Calculated properties

α-cristobalite SiO<sub>2</sub>(101) surface with 2.4 trimethylsiloxy and 2.4 OH groups per nm², band of the antisymmetric Si-C stretch of CH3 bonded to Si (mixed with the rock of CH3 bonded to Si; motion of the slab's own bonds; one mode per cell) at the reacting site before the step O-H* + HfCl4 → O-HfCl3* + HCl, 1.6 nm² cell / r²SCAN+rVV10 (remark: such values missed their lab check in r2SCAN+rVV10; one of several forms of this termination; less sure, as it couples to atoms that were held) / ν̃_harm: 793 cm-1 / harmonic vibrational frequency upon H-to-D isotopic substitution: 712 cm-1